Relaxed structures from a DFT study of interstitial H in amorphous Ga-Sn oxide (Ga:Sn = 1:1)

They can include metastable forms and reference structures, such as a clean host or a free molecule. Learned potentials proposed many of the starting structures, and made any amorphous part.

A periodic cell (Ga28HO98Sn28, charge +1), relaxed in r2SCAN:
155
Lattice="12.4645 0 0 0 12.4645 0 0 0 12.4645" pbc="T T T"
O 11.265 1.709 0.028
O 5.791 2.808 0.002
Ga 5.515 8.234 0.01
Sn 0.418 8.048 0.304
O 3.422 1.559 0.419
Sn 5.58 4.822 0.612
O 10.644 4.32 0.685
O 1.191 3.632 0.808
O 1.64 6.596 0.787
Ga 5.192 1.427 1.041
O 3.657 4.452 1.041
O 6.339 9.552 1.007
O 1.21 9.761 0.985
Sn 10.206 0.291 1.056
Ga 8.91 4.874 1.092
O 5.219 6.735 1.083
O 11.653 11.515 1.157
Ga 8.145 10.012 1.296
O 9.296 8.547 1.384
Sn 11.873 2.992 1.602
O 7.191 4.494 1.844
O 3.088 11.842 1.824
O 3.93 8.834 1.93
O 8.69 11.735 1.877
O 5.859 12.437 1.924
Sn 2.663 2.82 1.965
Ga 2.642 10.125 2.021
O 11.919 8.297 2.172
O 10.46 1.783 2.448
O 0.929 1.863 2.607
O 9.428 5.981 2.614
Sn 12.222 10.333 2.552
O 4.381 2.041 2.691
Ga 5.534 9.716 2.696
Sn 4.191 7.052 2.976
O 7.768 1.836 3.08
O 11.988 4.556 3.062
H 8.598 6.193 3.087
Sn 10.169 7.975 3.163
Sn 4.156 0.083 3.297
O 2.273 6.831 3.429
O 7.246 10.293 3.369
Sn 7.444 12.33 3.374
Ga 7.144 3.544 3.501
O 1.497 10.192 3.556
O 4.932 5.379 3.67
O 5.729 8.142 3.656
O 10.574 9.954 3.701
O 2.568 3.816 3.755
Ga 9.495 1.978 4.03
Sn 1.227 5.286 4.012
O 4.461 10.666 3.951
O 8.904 3.857 4.08
O 12.057 12.093 4.106
Ga 0.828 0.967 4.217
O 8.584 7.821 4.292
O 9.111 0.189 4.613
O 5.827 0.33 4.632
O 2.644 0.449 4.615
Sn 10.582 4.823 4.749
O 5.88 3.244 4.757
O 11.111 6.919 4.769
Ga 7.088 8.683 4.814
O 10.947 2.67 5.003
Sn 4.173 4.334 5.191
Ga 1.441 9.936 5.345
Sn 10.576 11.278 5.305
O 0.013 4.775 5.522
O 1.164 8.12 5.579
Ga 4.804 10.993 5.794
Ga 5.607 1.698 5.939
O 0.901 1.759 5.929
O 2.434 5.309 5.936
O 4.176 7.583 5.993
O 12.12 10.025 6.019
O 6.38 10.073 5.991
O 3.876 2.562 6.222
O 6.974 7.348 6.172
O 3.033 10.362 6.231
Ga 2.707 1.11 6.396
O 9.282 10.297 6.418
O 9.497 5.143 6.553
Sn 11.75 8.014 6.596
Sn 11.523 2.025 6.817
Sn 2.448 7.274 6.82
O 10.943 0.058 6.934
O 4.688 0.18 6.89
O 5.219 5.091 6.91
Ga 8.487 6.662 6.883
O 6.789 2.436 7.127
Ga 0.833 4.852 7.179
Ga 5.472 6.999 7.15
Ga 7.701 10.645 7.191
O 9.843 7.798 7.309
O 9.636 2.513 7.396
O 0.509 6.644 7.546
O 2.141 12.332 7.674
O 7.29 12.338 7.795
O 11.799 3.915 7.916
Ga 6.528 4.152 7.89
Ga 2.953 10.548 8.118
Ga 8.135 1.637 8.268
Ga 9.815 4.189 8.252
O 2.38 8.755 8.32
O 1.879 3.803 8.428
O 7.346 6.05 8.391
O 7.604 9.218 8.419
O 2.992 6.273 8.504
O 11.597 8.989 8.537
O 12.385 1.522 8.613
O 4.761 10.606 8.614
Ga 10.566 12.157 8.725
O 5.056 7.779 8.81
Ga 9.61 9.002 8.758
Sn 5.548 0.003 8.987
O 8.006 3.59 9.028
O 5.319 3.718 9.292
Sn 3.579 4.601 9.319
O 9.461 10.806 9.306
Sn 1.223 0.157 9.393
O 9.506 1.003 9.479
O 9.819 5.547 9.554
Sn 0.345 3.193 9.711
Sn 6.044 9.3 9.716
O 12.011 11.589 9.729
O 3.854 0.737 9.833
O 6.774 1.383 9.823
O 1.975 10.795 9.799
Sn 3.219 7.783 9.954
Sn 0.259 9.644 10.012
Sn 7.988 6.427 10.331
O 9.328 7.995 10.294
O 10.904 3.336 10.359
O 6.621 11.174 10.356
O 1.329 1.611 10.728
Sn 6.904 3.14 10.751
O 1.412 8.176 10.839
Ga 8.448 11.412 10.79
O 2.967 3.597 10.927
O 0.461 4.895 10.864
O 3.528 6.025 10.955
Ga 3.156 1.779 11.129
Ga 9.862 1.957 11.146
O 6.767 7.898 11.079
O 4.413 8.964 11.128
O 6.493 5.092 11.286
Sn 10.847 5.238 11.3
O 11.642 9.416 11.673
O 8.561 3.098 11.828
O 9.088 0.335 11.854
O 8.928 5.925 12.05
Ga 9.96 8.56 11.988
O 8.773 10.08 11.995
O 11.268 6.993 12.14
Sn 2.125 5.083 12.157

A periodic cell (Ga28HO98Sn28, charge +1), relaxed in HSE06:
155
Lattice="12.4645 0 0 0 12.4645 0 0 0 12.4645" pbc="T T T"
O 11.261 1.725 0.049
Ga 5.528 8.221 0.001
Sn 0.41 8.042 0.295
O 3.407 1.567 0.412
Sn 5.585 4.815 0.611
O 10.62 4.321 0.709
O 1.185 3.645 0.832
O 1.628 6.596 0.759
Ga 5.174 1.434 1.027
O 3.662 4.441 1.025
O 6.333 9.529 1.012
O 1.203 9.742 0.992
Sn 10.228 0.294 1.06
Ga 8.918 4.946 1.145
O 5.209 6.724 1.076
O 11.666 11.524 1.184
Ga 8.136 10.014 1.318
O 9.307 8.563 1.397
Sn 11.868 3 1.614
O 7.192 4.503 1.844
O 3.12 11.826 1.825
O 5.866 0.001 1.913
O 8.697 11.756 1.858
Sn 2.657 2.82 1.963
O 3.92 8.831 1.953
Ga 2.637 10.123 2.016
O 11.909 8.299 2.167
O 10.487 1.773 2.461
Sn 12.226 10.318 2.549
O 0.931 1.877 2.615
O 9.417 6.027 2.642
O 4.362 2.033 2.676
Ga 5.529 9.715 2.697
Sn 4.182 7.053 2.97
O 7.792 1.85 3.095
O 11.993 4.552 3.083
H 8.604 6.263 3.129
Sn 10.172 7.998 3.175
Sn 4.171 0.086 3.291
O 7.24 10.321 3.326
O 2.274 6.8 3.419
Sn 7.453 12.348 3.352
Ga 7.166 3.553 3.506
O 1.489 10.187 3.553
O 2.578 3.815 3.749
O 4.914 5.395 3.678
O 5.708 8.148 3.665
O 10.592 9.958 3.706
Ga 9.511 1.982 4.028
Sn 1.239 5.265 4.018
O 4.474 10.683 3.955
O 8.93 3.878 4.065
O 12.069 12.084 4.123
Ga 0.834 0.961 4.213
O 8.561 7.853 4.251
O 9.125 0.186 4.591
O 5.843 0.352 4.6
O 2.653 0.457 4.6
O 5.882 3.255 4.74
Sn 10.59 4.832 4.771
O 11.079 6.932 4.79
Ga 7.066 8.662 4.824
O 10.934 2.692 5.03
Sn 4.182 4.338 5.188
Ga 1.435 9.926 5.342
Sn 10.582 11.284 5.303
O 0.018 4.801 5.524
O 1.168 8.117 5.596
Ga 4.797 10.986 5.795
O 0.893 1.746 5.926
Ga 5.607 1.695 5.918
O 2.441 5.303 5.934
O 4.172 7.582 6.009
O 12.115 10.009 6.016
O 6.385 10.075 5.975
O 3.881 2.562 6.201
O 6.987 7.342 6.186
O 3.018 10.372 6.234
Ga 2.712 1.111 6.379
O 9.291 10.33 6.428
O 9.501 5.15 6.564
Sn 11.754 8.016 6.601
Sn 11.518 2.024 6.822
Sn 2.451 7.269 6.825
O 10.946 0.062 6.931
O 4.698 0.169 6.863
O 5.248 5.093 6.882
Ga 8.489 6.662 6.925
O 6.78 2.426 7.115
Ga 0.826 4.859 7.186
Ga 5.473 6.995 7.151
Ga 7.699 10.642 7.185
O 9.849 7.808 7.311
O 9.638 2.513 7.41
O 0.515 6.65 7.544
O 2.172 12.361 7.689
O 7.283 12.327 7.804
O 11.797 3.914 7.917
Ga 6.503 4.131 7.883
Ga 2.957 10.551 8.12
Ga 8.123 1.639 8.266
Ga 9.806 4.188 8.252
O 2.404 8.748 8.319
O 1.864 3.826 8.446
O 7.363 6.064 8.417
O 7.601 9.226 8.42
O 3.018 6.27 8.494
O 11.604 8.98 8.543
O 12.383 1.534 8.604
O 4.763 10.609 8.618
Ga 10.541 12.144 8.711
O 5.059 7.782 8.806
Ga 9.612 8.993 8.767
O 7.979 3.597 9.007
Sn 5.561 12.456 8.994
O 5.295 3.743 9.29
Sn 3.554 4.605 9.342
O 9.463 10.789 9.317
Sn 1.19 0.152 9.365
O 9.498 0.997 9.462
O 9.812 5.515 9.584
Sn 0.34 3.194 9.71
Sn 6.044 9.291 9.709
O 11.998 11.581 9.701
O 6.762 1.397 9.801
O 1.946 10.8 9.771
O 3.9 0.727 9.856
Sn 3.218 7.78 9.946
Sn 0.252 9.644 10.012
Sn 7.992 6.421 10.341
O 9.328 7.983 10.299
O 10.92 3.321 10.378
O 6.626 11.159 10.352
O 1.335 1.599 10.688
Sn 6.899 3.139 10.739
O 1.417 8.196 10.832
Ga 8.452 11.382 10.802
O 2.947 3.587 10.931
O 0.45 4.873 10.884
O 3.487 6.02 10.943
Ga 3.151 1.765 11.118
Ga 9.863 1.934 11.131
O 6.766 7.888 11.064
O 4.421 8.939 11.117
O 6.497 5.082 11.292
Sn 10.839 5.215 11.321
O 11.641 9.401 11.668
O 9.156 0.291 11.836
O 8.551 3.052 11.78
Ga 9.955 8.555 11.997
O 8.752 10.055 12.007
O 8.923 5.915 12.057
O 11.267 6.982 12.133
Sn 2.115 5.071 12.163
O 5.793 2.813 12.463

A periodic cell (Ga28HO98Sn28, charge +1), relaxed in r2SCAN:
155
Lattice="12.4645 0 0 0 12.4645 0 0 0 12.4645" pbc="T T T"
O 5.853 2.854 0.037
Sn 0.419 7.975 0.347
O 3.446 1.513 0.4
Sn 5.659 4.865 0.642
O 1.221 3.55 0.728
O 10.585 4.276 0.684
O 1.589 6.491 0.84
Sn 10.269 0.234 0.933
Ga 5.208 1.472 1.044
O 3.705 4.394 1.007
O 5.384 6.741 1.02
O 6.322 9.523 1.032
O 1.273 9.666 0.998
O 11.731 11.489 1.117
Ga 8.129 10.025 1.182
Ga 9.033 5.164 1.314
O 9.208 8.505 1.374
Sn 11.888 2.959 1.512
O 8.67 11.754 1.722
O 3.165 11.694 1.793
Sn 2.662 2.788 1.942
O 7.299 4.581 1.907
O 5.869 12.459 1.864
O 11.855 8.31 2.143
Ga 2.682 10 2.082
O 10.495 1.715 2.316
O 3.955 8.703 2.256
Sn 12.257 10.316 2.54
O 0.914 1.864 2.591
O 4.354 2.002 2.697
O 9.683 6.01 2.835
Ga 5.602 9.591 2.773
O 7.85 1.903 2.957
O 12.033 4.52 2.971
Sn 10.099 7.999 3.167
Sn 7.441 12.444 3.228
Sn 4.12 0.036 3.287
O 7.284 10.405 3.331
Ga 7.286 3.569 3.506
O 2.169 6.864 3.584
O 10.52 9.996 3.603
O 1.5 10.072 3.577
O 2.571 3.792 3.734
Sn 4.118 7.28 3.737
O 4.869 5.489 3.821
Ga 9.64 1.913 3.942
O 5.923 8.185 3.934
Sn 1.195 5.226 3.98
O 4.544 10.658 3.994
O 12.153 11.979 4.11
O 9.088 3.723 4.169
Ga 0.587 1.137 4.271
O 9.108 0.186 4.481
Sn 10.522 5.106 4.538
O 8.626 7.955 4.496
O 2.588 0.415 4.572
O 5.87 0.365 4.553
O 5.942 3.283 4.697
O 11.286 2.08 4.815
O 11.178 7.074 4.796
Ga 7.575 9.361 4.865
H 6.684 7.221 5.069
Sn 4.139 4.244 5.157
Sn 10.538 11.303 5.202
O 12.329 4.691 5.431
Ga 1.363 10.046 5.378
O 1.135 8.239 5.707
Ga 5.64 1.69 5.845
Ga 4.795 10.967 5.826
O 2.334 5.242 5.942
O 4.067 7.49 5.905
O 0.989 1.784 6.032
O 6.859 7.036 6.032
O 11.995 10.046 6.026
O 8.932 10.339 5.987
O 6.358 10.072 6.144
O 3.908 2.504 6.155
O 3.021 10.323 6.233
Ga 2.727 1.028 6.341
O 9.54 5.244 6.476
Sn 11.719 8.037 6.598
O 4.678 0.168 6.846
Sn 11.523 1.966 6.793
Ga 8.482 6.699 6.836
O 5.099 5.024 6.948
Sn 2.329 7.211 6.852
O 10.856 12.457 6.896
O 6.763 2.429 7.075
Ga 0.749 4.768 7.086
Ga 5.389 6.896 7.148
O 9.619 2.547 7.197
O 9.768 7.924 7.252
Ga 7.739 10.672 7.338
O 0.424 6.564 7.5
O 2.12 12.264 7.661
O 7.279 12.375 7.764
O 11.769 3.851 7.885
Ga 6.496 4.126 7.856
Ga 9.8 4.202 8.134
Ga 2.929 10.506 8.119
Ga 8.139 1.663 8.178
O 7.327 6.085 8.32
O 2.365 8.707 8.334
O 1.841 3.778 8.394
O 7.607 9.135 8.399
O 3.015 6.25 8.472
O 12.315 1.451 8.624
O 11.597 8.923 8.577
O 4.737 10.603 8.602
O 5.015 7.789 8.714
Ga 10.593 12.157 8.704
Ga 9.632 8.924 8.829
Sn 5.521 0.017 8.943
O 8.004 3.582 8.925
O 9.384 10.793 9.098
O 9.522 1.04 9.336
O 5.311 3.692 9.275
Sn 3.551 4.545 9.272
Sn 1.202 0.111 9.377
O 9.775 5.489 9.543
Sn 0.35 3.166 9.702
Sn 6.016 9.273 9.662
O 11.983 11.526 9.731
O 3.827 0.716 9.795
O 6.753 1.371 9.784
O 1.956 10.753 9.812
Sn 3.21 7.744 9.962
Sn 0.263 9.594 10.056
O 10.918 3.319 10.32
Sn 7.982 6.36 10.322
O 9.368 7.909 10.31
O 6.63 11.141 10.279
O 1.322 1.567 10.7
Sn 6.899 3.116 10.716
Ga 8.442 11.334 10.704
O 2.95 3.552 10.885
O 0.457 4.861 10.868
O 3.521 5.98 10.912
O 1.415 8.119 10.863
Ga 9.883 1.907 11.033
O 6.802 7.893 10.982
Ga 3.145 1.74 11.118
O 4.447 8.908 11.101
O 6.539 5.071 11.222
Sn 10.816 5.168 11.308
O 9.24 0.206 11.677
O 8.574 2.983 11.686
O 11.636 9.356 11.702
O 8.772 9.995 11.898
Ga 9.97 8.453 12.015
O 8.926 5.945 12.103
Sn 2.163 5.045 12.159
O 11.27 6.928 12.156
O 11.3 1.677 12.382
Ga 5.618 8.164 12.426

A periodic cell (Ga28HO98Sn28, charge +1), relaxed in HSE06:
155
Lattice="12.4645 0 0 0 12.4645 0 0 0 12.4645" pbc="T T T"
O 5.849 2.855 0.026
Sn 0.417 7.976 0.335
O 3.43 1.519 0.398
Sn 5.663 4.854 0.635
O 10.591 4.279 0.689
O 1.217 3.559 0.753
O 1.582 6.498 0.813
Sn 10.273 0.236 0.942
Ga 5.191 1.476 1.029
O 3.709 4.386 0.998
O 5.387 6.724 0.979
O 6.32 9.504 1.041
O 1.264 9.654 1.01
O 11.721 11.49 1.145
Ga 8.125 10.022 1.187
Ga 9.038 5.168 1.318
O 9.217 8.511 1.368
Sn 11.886 2.962 1.524
O 8.671 11.756 1.716
O 3.191 11.677 1.796
O 5.877 0.02 1.857
Sn 2.657 2.788 1.945
O 7.3 4.575 1.901
O 11.844 8.308 2.129
Ga 2.674 9.998 2.086
O 10.502 1.715 2.321
O 3.936 8.697 2.285
Sn 12.251 10.298 2.538
O 0.913 1.878 2.603
O 4.338 1.994 2.681
O 9.696 6.011 2.835
Ga 5.589 9.583 2.778
O 7.867 1.904 2.976
O 12.039 4.511 2.987
Sn 10.096 8.002 3.158
Sn 7.443 12.45 3.216
Sn 4.129 0.04 3.28
O 7.268 10.42 3.317
Ga 7.299 3.57 3.508
O 2.165 6.839 3.61
O 10.538 9.986 3.61
O 1.484 10.075 3.576
O 2.58 3.797 3.73
O 4.85 5.501 3.828
Sn 4.103 7.284 3.761
Ga 9.644 1.911 3.944
O 5.898 8.192 3.949
Sn 1.199 5.206 3.991
O 4.546 10.674 3.994
O 12.151 11.975 4.125
O 9.101 3.732 4.173
Ga 0.577 1.131 4.272
O 8.598 7.976 4.43
O 9.116 0.175 4.463
O 5.874 0.381 4.529
Sn 10.519 5.122 4.542
O 2.604 0.427 4.561
O 5.939 3.284 4.679
O 11.279 2.076 4.83
O 11.147 7.085 4.812
Ga 7.566 9.373 4.847
H 6.741 7.22 5.104
Sn 4.149 4.247 5.152
Sn 10.537 11.299 5.198
O 12.322 4.716 5.432
Ga 1.351 10.037 5.376
O 1.132 8.238 5.728
Ga 5.637 1.689 5.831
Ga 4.784 10.975 5.822
O 4.051 7.488 5.907
O 0.978 1.765 6.032
O 2.332 5.23 5.951
O 11.988 10.037 6.025
O 8.925 10.346 5.975
O 3.912 2.512 6.144
O 6.892 7.103 6.073
O 6.353 10.089 6.126
O 3.002 10.343 6.234
Ga 2.73 1.034 6.327
O 9.536 5.245 6.487
Sn 11.717 8.039 6.6
O 4.69 0.168 6.834
Sn 11.514 1.954 6.796
O 5.157 5.04 6.893
Ga 8.486 6.688 6.905
Sn 2.324 7.199 6.856
O 10.849 12.45 6.896
O 6.76 2.418 7.065
Ga 0.738 4.771 7.09
Ga 5.384 6.906 7.137
O 9.622 2.54 7.218
O 9.776 7.929 7.257
Ga 7.723 10.673 7.317
O 0.427 6.567 7.5
O 2.155 12.295 7.679
Ga 6.47 4.103 7.849
O 7.279 12.366 7.786
O 11.767 3.841 7.882
Ga 9.796 4.198 8.135
Ga 2.938 10.51 8.118
Ga 8.128 1.663 8.186
O 2.393 8.697 8.326
O 1.824 3.801 8.418
O 7.351 6.1 8.359
O 3.068 6.247 8.449
O 7.611 9.159 8.402
O 12.307 1.453 8.617
O 11.606 8.919 8.578
O 4.744 10.607 8.606
O 5.028 7.8 8.704
Ga 10.578 12.155 8.703
Ga 9.636 8.928 8.833
O 7.981 3.588 8.914
Sn 5.532 0.008 8.953
O 9.397 10.786 9.122
O 9.514 1.036 9.341
O 5.283 3.723 9.268
Sn 3.521 4.551 9.303
Sn 1.179 0.106 9.353
O 9.777 5.463 9.564
Sn 0.34 3.161 9.698
Sn 6.023 9.272 9.654
O 11.98 11.521 9.71
O 3.872 0.707 9.824
O 6.74 1.392 9.764
O 1.935 10.755 9.781
Sn 3.217 7.745 9.949
Sn 0.261 9.594 10.051
O 10.928 3.309 10.337
Sn 7.994 6.358 10.334
O 9.372 7.905 10.308
O 6.634 11.136 10.28
O 1.33 1.561 10.658
Sn 6.9 3.12 10.708
Ga 8.447 11.325 10.713
O 2.943 3.545 10.901
O 0.454 4.837 10.882
O 3.47 5.978 10.896
O 1.428 8.143 10.852
Ga 9.883 1.898 11.039
O 6.81 7.893 10.967
Ga 3.141 1.728 11.113
O 4.46 8.888 11.083
O 6.553 5.061 11.226
Sn 10.823 5.16 11.316
O 9.268 0.189 11.68
O 8.563 2.962 11.673
O 11.644 9.35 11.693
O 8.764 9.987 11.904
Ga 9.973 8.456 12.011
O 8.935 5.935 12.104
O 11.278 6.928 12.133
Sn 2.154 5.035 12.17
O 11.296 1.681 12.403
Ga 5.636 8.158 12.412

A periodic cell (Ga28HO98Sn28, charge -1), relaxed in r2SCAN:
155
Lattice="12.4645 0 0 0 12.4645 0 0 0 12.4645" pbc="T T T"
Ga 5.477 8.197 0.025
O 5.842 2.749 0.079
Sn 0.372 8.027 0.274
O 3.401 1.501 0.423
O 10.574 4.277 0.694
Sn 5.608 4.746 0.721
O 1.188 3.561 0.776
O 1.599 6.588 0.799
Sn 10.158 0.206 0.979
O 6.281 9.534 1.019
O 1.155 9.744 0.969
O 11.437 11.262 1.006
Ga 5.168 1.363 1.06
O 3.65 4.421 1.093
O 5.199 6.696 1.098
Ga 8.998 5.112 1.293
Ga 8.091 9.955 1.284
O 9.15 8.421 1.395
Sn 11.841 2.917 1.514
O 8.596 11.693 1.821
O 3.032 11.818 1.847
O 7.28 4.511 1.921
O 3.87 8.825 1.936
Sn 2.619 2.735 1.966
Ga 2.566 10.107 2.029
O 5.783 12.358 1.955
O 11.831 8.276 2.115
O 10.413 1.694 2.334
Sn 12.12 10.29 2.529
O 0.843 1.791 2.574
O 4.367 2.01 2.683
Ga 5.458 9.736 2.697
O 9.644 5.954 2.829
Sn 4.145 7.024 2.937
O 12.045 4.465 2.973
O 7.794 1.748 3.052
Sn 10.078 7.941 3.151
Sn 4.038 0.093 3.35
O 2.245 6.79 3.439
O 7.184 10.245 3.399
Sn 7.382 12.279 3.359
Ga 7.293 3.462 3.516
O 1.424 10.166 3.549
O 4.92 5.36 3.61
O 2.577 3.744 3.729
O 5.658 8.139 3.652
O 10.448 9.864 3.685
O 11.807 11.953 3.8
Ga 9.607 1.791 3.999
Sn 1.245 5.191 3.979
O 4.403 10.669 3.987
O 9.103 3.629 4.099
Ga 0.434 0.942 4.196
Sn 10.552 5.015 4.474
O 8.554 7.905 4.489
O 9.043 0.077 4.617
O 5.768 0.302 4.641
O 2.536 0.637 4.582
O 5.956 3.22 4.706
O 11.292 2.087 4.807
O 11.06 7.083 4.812
Ga 6.906 8.699 4.883
Sn 4.246 4.316 5.158
Sn 10.538 11.203 5.288
O 12.341 4.883 5.413
Ga 1.469 9.984 5.35
O 1.257 8.172 5.631
H 0.533 0.474 5.74
Ga 4.832 11.114 5.816
O 2.444 5.24 5.866
Ga 5.608 1.683 5.952
O 12.138 10.041 5.987
O 6.365 10.129 6.023
Ga 8.761 6.989 6.141
O 4.273 7.505 6.102
O 3.921 2.561 6.17
O 3.045 10.462 6.246
Ga 2.427 1.427 6.298
O 9.442 5.258 6.305
O 6.999 7.428 6.294
O 1.036 2.683 6.38
O 9.301 10.225 6.479
Sn 11.871 7.987 6.627
Sn 11.563 2.024 6.797
O 5.254 5.029 6.843
Sn 2.502 7.18 6.819
O 10.887 0.041 6.913
O 4.881 0.18 6.985
Ga 0.883 4.588 7.017
O 6.81 2.428 7.101
O 9.656 2.612 7.18
Ga 7.716 10.646 7.214
Ga 5.579 6.901 7.32
O 9.947 7.74 7.306
O 0.608 6.504 7.454
O 2.218 0.092 7.617
O 11.739 4.003 7.944
Ga 6.52 4.142 7.905
O 7.42 12.328 7.852
Ga 9.777 4.326 8.046
Ga 2.998 10.536 8.109
Ga 8.194 1.683 8.2
O 2.386 8.738 8.306
O 3.156 6.26 8.5
O 11.649 8.955 8.526
O 7.61 9.249 8.466
O 12.305 1.542 8.634
O 1.902 3.878 8.571
O 6.977 5.96 8.567
Ga 9.602 8.944 8.719
O 4.774 10.624 8.667
Ga 10.57 12.131 8.698
O 5.035 7.872 8.858
Sn 5.59 0.027 8.974
O 8.043 3.565 8.954
Sn 1.239 0.223 9.305
O 5.3 3.627 9.294
O 9.535 10.75 9.341
O 9.582 1.066 9.364
Sn 3.606 4.601 9.412
O 9.713 5.508 9.541
Sn 0.312 3.257 9.691
O 1.989 10.848 9.702
O 12.049 11.604 9.689
O 6.817 1.374 9.812
Sn 6.042 9.324 9.768
O 3.917 0.707 9.902
Sn 3.229 7.796 9.949
Sn 0.282 9.671 9.987
Sn 7.898 6.385 10.324
O 9.28 7.945 10.261
O 10.926 3.332 10.419
O 6.632 11.173 10.397
O 1.35 1.651 10.67
Sn 6.888 3.12 10.738
O 1.427 8.219 10.842
Ga 8.458 11.315 10.771
O 0.435 4.91 10.924
O 3.066 3.597 11.037
O 3.476 6.053 10.988
Ga 3.161 1.769 11.13
Ga 9.86 1.914 11.065
O 6.749 7.893 11.125
O 4.384 8.973 11.18
Sn 10.754 5.185 11.302
O 6.431 5.038 11.355
O 11.606 9.335 11.591
O 8.565 3.026 11.721
O 9.097 0.268 11.752
Ga 9.92 8.48 11.956
O 8.759 10.001 12.002
O 8.869 5.917 12.091
Sn 2.114 5.06 12.193
O 11.207 6.944 12.152
O 11.262 1.617 12.425

A periodic cell (Ga28HO98Sn28, charge -1), relaxed in HSE06:
155
Lattice="12.4645 0 0 0 12.4645 0 0 0 12.4645" pbc="T T T"
Ga 5.497 8.184 0.026
O 5.833 2.751 0.08
Sn 0.369 8.032 0.267
O 3.38 1.505 0.419
O 10.573 4.28 0.697
Sn 5.606 4.74 0.72
O 1.181 3.567 0.792
O 1.578 6.585 0.766
Sn 10.167 0.204 0.979
Ga 5.144 1.364 1.049
O 6.28 9.517 1.032
O 1.151 9.731 0.986
O 11.45 11.276 1.038
O 3.651 4.41 1.074
O 5.191 6.688 1.101
Ga 8.997 5.117 1.295
Ga 8.087 9.958 1.29
O 9.152 8.43 1.404
Sn 11.835 2.919 1.517
O 8.595 11.703 1.809
O 7.275 4.514 1.92
O 3.064 11.805 1.855
Sn 2.61 2.735 1.963
O 3.865 8.827 1.968
Ga 2.562 10.108 2.036
O 5.789 12.383 1.957
O 11.816 8.281 2.103
O 10.423 1.685 2.333
Sn 12.12 10.278 2.538
O 0.836 1.801 2.573
O 4.346 2.004 2.669
Ga 5.455 9.738 2.71
O 9.649 5.964 2.828
Sn 4.143 7.028 2.941
O 12.046 4.459 2.98
O 7.807 1.754 3.071
Sn 10.074 7.948 3.152
Sn 7.383 12.289 3.348
Sn 4.047 0.101 3.355
O 2.248 6.763 3.421
O 7.176 10.265 3.386
Ga 7.305 3.468 3.522
O 4.901 5.374 3.623
O 1.418 10.162 3.555
O 2.578 3.747 3.716
O 5.647 8.144 3.667
O 10.461 9.857 3.693
O 11.819 11.936 3.818
Ga 9.608 1.791 3.991
Sn 1.252 5.178 3.976
O 4.412 10.689 4.001
O 9.119 3.641 4.094
Ga 0.419 0.945 4.186
Sn 10.558 5.032 4.465
O 8.549 7.913 4.485
O 9.051 0.069 4.595
O 5.774 0.32 4.633
O 2.545 0.649 4.57
O 5.959 3.232 4.701
O 11.284 2.075 4.813
O 11.048 7.094 4.814
Ga 6.898 8.688 4.896
Sn 4.257 4.325 5.165
Sn 10.54 11.204 5.286
O 12.343 4.907 5.398
Ga 1.47 9.985 5.357
H 0.549 0.494 5.737
O 1.272 8.179 5.656
Ga 4.837 11.123 5.823
O 2.449 5.236 5.86
Ga 5.607 1.689 5.953
O 12.136 10.031 5.985
O 6.369 10.131 6.021
Ga 8.778 7 6.132
O 4.271 7.498 6.123
O 3.92 2.57 6.151
Ga 2.408 1.459 6.272
O 9.459 5.272 6.297
O 7.012 7.426 6.305
O 3.037 10.481 6.264
O 1.009 2.702 6.378
O 9.301 10.252 6.48
Sn 11.882 7.993 6.625
Sn 11.547 2.029 6.794
O 5.273 5.032 6.833
Sn 2.507 7.163 6.828
O 10.893 0.045 6.904
O 4.91 0.174 6.991
Ga 0.867 4.592 7.011
O 6.802 2.435 7.107
O 9.654 2.621 7.193
Ga 7.714 10.648 7.218
Ga 5.586 6.897 7.327
O 9.961 7.763 7.291
O 0.611 6.506 7.44
O 2.233 0.161 7.608
O 11.731 4.013 7.949
Ga 6.505 4.141 7.924
O 7.421 12.323 7.873
Ga 9.778 4.334 8.042
Ga 3.023 10.494 8.12
Ga 8.179 1.692 8.215
O 2.414 8.709 8.316
O 3.174 6.246 8.501
O 11.666 8.942 8.53
O 7.612 9.254 8.47
O 12.28 1.554 8.621
O 1.88 3.888 8.573
O 6.98 5.957 8.587
Ga 9.606 8.938 8.721
O 4.787 10.617 8.678
Ga 10.552 12.13 8.685
O 5.041 7.867 8.866
Sn 5.598 0.018 8.982
O 8.026 3.567 8.965
Sn 1.209 0.222 9.249
O 5.28 3.651 9.31
O 9.54 10.741 9.341
O 9.575 1.065 9.36
Sn 3.577 4.589 9.423
O 9.711 5.493 9.554
O 1.965 10.857 9.647
Sn 0.3 3.255 9.682
O 12.044 11.597 9.655
O 6.804 1.385 9.805
Sn 6.05 9.313 9.768
O 3.961 0.691 9.935
Sn 3.237 7.779 9.954
Sn 0.281 9.674 9.982
Sn 7.907 6.378 10.327
O 9.28 7.938 10.259
O 10.931 3.329 10.435
O 6.642 11.155 10.395
O 1.348 1.632 10.617
Sn 6.883 3.116 10.744
O 1.441 8.249 10.841
Ga 8.465 11.298 10.774
O 0.427 4.89 10.929
O 3.028 3.58 11.03
O 3.444 6.035 10.981
Ga 3.143 1.747 11.12
Ga 9.859 1.907 11.063
O 6.757 7.883 11.118
O 4.397 8.941 11.178
Sn 10.759 5.18 11.306
O 6.443 5.027 11.371
O 11.615 9.336 11.586
O 9.135 0.243 11.743
O 8.551 2.993 11.721
Ga 9.924 8.48 11.952
O 8.758 9.988 12.008
O 8.876 5.904 12.085
O 11.211 6.949 12.129
Sn 2.099 5.046 12.194
O 11.256 1.623 12.439
